F-loss channel forming OsF₃⁻ in DEA to gaseous OsF₄ | CCSD(T)//ωB97X-D3(BJ) (remark: not checked against measurements; a ground state's spin is unsure) | thermochemical threshold at 0 K 1.56 eV
Sn substituting for one Si atom at a depth of 4.6 Å in Si-terminated NiSi₂(111) | BEEF-vdW on rescaled rev-vdW-DF2 geometries (remark: the same calculation in rev-vdW-DF2 missed its lab check on pure metals) | substitutional energy of Sn at the Si site (reference states: crystalline α-Sn and Si) 1.26 eV
elementary step COOH* + * → CO* + OH* on Ir(111) | optB88-vdW//rev-vdW-DF2 (remark: the same calculation in rev-vdW-DF2 missed its lab check) | reaction barrier measured from the adsorbed reactant 0.42 eV
the gas-phase reaction Sc(OtBu)3 + NH3 → Sc(NH2)(OtBu)2 + tBuOH | transition-state theory on r²SCAN-D4//PBE0-D3(BJ) (remark: not checked against measurements; the saddle lies below the separated products; the reactants first form a complex; the barrier from the reactants' complex may be much higher) | log10 of the pseudo-first-order rate coefficient (s⁻¹) at 200 °C under 100 Pa of the co-reactant -0.5 | log10 of the pseudo-first-order rate coefficient (s⁻¹) at 300 °C under 100 Pa of the co-reactant 1.0 | log10 of the pseudo-first-order rate coefficient (s⁻¹) at 400 °C under 100 Pa of the co-reactant 2.1
amorphous mixed oxide of indium, gallium and zinc in the atomic proportions 2:1:2, In atom (neighbours O at 2.10, 2.12, 2.15, 2.24 and 2.32 Å; nearest metal Zn at 2.99 Å; 3.68 Å from the defect) at interstitial H (charge 0; as H on metal; nearest metals Zn at 1.7 Å, Zn at 1.8 Å, In at 2.9 Å, In at 3.3 Å and In at 3.5 Å) | r2SCAN (remark: a learned potential made the glass; the structure isn't a minimum in HSE06; this form is never the stable one in HSE06) | local s spin magnetization inside the PAW sphere -0.001 electrons | p contribution to the atom's net spin in its projector augmented-wave (PAW) sphere -0.001 electrons | d component of the site-projected spin magnetisation (PAW sphere) 0.000 electrons
H interstitial near the amorphous ZrO₂/amorphous SiO₂ interface, 0.8 Å into the amorphous SiO2 from interface 1, bonded to 1 O at charge +1, bonded to 1 Zr at charge -1 | HISS (remark: one site in one model; includes a wider rearrangement of the stack; the H stays a proton, with its electrons on the stack's own atoms; not converged with the cell's size; its depth differs with its charge; the same calculation in HSE06 missed its lab check) | effective correlation energy U for defect charge q = 0 -2.21 eV
methylated amorphous SiO₂ with 2.8 Si-CH₃/nm² and 1.4 OH/nm² (model of SiOCH), reaction C10H23OSi* + H* → C10H24OSi at a full inhibitor layer of (dimethylamino)dimethyl(octyl)silane (bound by SiMe2(nOct)(NMe2) + H* → SiC10H23* + C2H7N; 0.7 per nm²), 1.45 nm² cell | HSE06-D3(BJ)//r²SCAN+rVV10 (remark: r2SCAN+rVV10 missed its lab check on layers' densities and losses; crowded by its periodic images; from a constrained structure, not a true saddle; one patch of a glass that a learned potential made; the products lie above the transition state; the saddle may be that of another motion; the slab may have a lower form) | activation energy barrier 5.83 eV
H-containing amorphous SiBCN (8 at.% H, simulated as Si₂₈B₂₄N₅₄C₈H₁₀), reaction Si-C + H2O → Si-OH + H-C of one molecule with one Si-C bond, at one 1.9 Å bond picked as typical, with the attacked Si bonded to 2 N and 2 C, and the leaving C to 2 B and 2 Si at angles of 95°, 115° and 130° to the bond | rev-vdW-DF2 on r²SCAN+rVV10 geometries (remark: the same calculation in r2SCAN+rVV10 missed its lab check on reaction energies; the glass is a bond-switching model; other bonds change too; this glass's gap and easiest reactions may be those of defects; the attacked bond doesn't fully break) | reaction energy relative to the gas-phase molecule and the pristine glass (negative = exothermic) 1.58 eV
wurtzite CdSe (P63mc), Hf on Cd's site | DD-RSH-CAM | closest hafnium–selenium distance, charge state +2 2.54 Å | magnitude of the Hf displacement from its lattice site for defect charge +2 0.03 Å
underdense amorphous InGaZnO₄ of density 5.24 g/cm³, In atom (bonded to 5 O at 2.02 to 2.24 Å), defect-free, quenched sample 3 | LAK on r²SCAN geometries (remark: such values missed their lab check, which had only other elements; a learned potential made the glass) | ¹¹⁵In NQCC (C_Q) -192 MHz
freestanding monolayer h-BN with Cu substituted at the B site | dielectric-dependent range-separated hybrid r²SCAN (remark: such values missed their lab check) | ε(0/−) − Ev 4.11 eV | (0/-1) transition level referenced to vacuum -3.74 eV
isolated neutral I–Ba diatomic system, lowest electronic state found, spin-unrestricted | scalar-relativistic Hartree-Fock (remark: unlike r2SCAN's) | net number of unpaired electrons at 0.6 Å 1 | net number of unpaired electrons at 0.8 Å 7 | net number of unpaired electrons at 1.2 Å 3
H adlayer on the Mo(110) surface, 1.12 nm² cell | rev-vdW-DF2 | average formation energy per adsorbate at a coverage of 15.2 nm⁻², relative to gas-phase H₂ -0.66 eV | average formation energy per adsorbate at a coverage of 16.9 nm⁻², relative to gas-phase H₂ -0.60 eV
Heusler AlHfPd₂, r2SCAN structure | PBEsol + Boltzmann transport with a constant relaxation time (remark: the same calculation in r2SCAN missed its lab check on Hall coefficients for a constant mean free path; the lattice has imaginary phonons at 295 K in one or more functionals) | low-field Hall coefficient R0 at T = 295 K 0.320 ×10⁻¹⁰ m³/C
amorphous mixed oxide of indium, gallium and zinc in the atomic proportions 1:1:4, 19 O atoms (those within 4 Å of the defect) at an O vacancy holding one H (charge -1; as H on metal; the missing O was bonded to 4 Zn; nearest metals Zn at 1.5 Å, Zn at 1.7 Å, In at 2.1 Å, Zn at 2.7 Å and Zn at 3.3 Å) | r2SCAN (remark: not checked against measurements; a learned potential made the glass; it may ionize in a larger cell; metals trap two of the electrons, and in HSE06 such forms are almost never as stable as charge +1; without the cell's charged background, about 0.2 eV higher per unit of positive charge) | initial-state ⟨EB(defect) − EB(no defect)⟩ for the O 1s level of the same atoms -0.14 eV
Al₂SiO₅ in the amorphous state, one triplet O2 molecule, at one cell's lowest site, centred 2.39 Å from the nearest atom of the undisturbed glass, closest contact O to O 2.55 Å | PBE0-D3(BJ) on r²SCAN+rVV10 geometries (remark: not checked against measurements; a learned potential made the glass; the search can miss sites where the gas takes an electron or reacts) | energy of solution from the gas phase (negative if energetically favourable) 0.69 eV